First-principles data

With ωB97M-V/SMD//B3LYP-D4 with no outer waters, we obtain for the aqueous species Ga(NH$_2$OH)(H$_2$O)$_5$³⁺ (octahedral, singlet, ligand bound by 1 O on N, protonated at amine N; ligand, in any protonation state: hydroxylamine) a Wiberg bond order from Ga to the ligand's O on N of 0.54, a min. Ga–O(aqua) Wiberg bond order (WBO) of 0.38 and a greatest Ga–O$_w$ Wiberg index among the water ligands of 0.39.